Calculated properties

[GGA-PBEsol] TaNb2Hg6In3 (space group Cmmm, no. 65), using the TaNb2Au6In3 cell parameters: lowest optical phonon at the zone centre (negative if imaginary) = 63.49 cm⁻¹
[PET-OMat-S (machine-learned potential)] half-Heusler HfIrAs: lowest optical phonon at the zone centre (negative if imaginary) = 162.6 cm⁻¹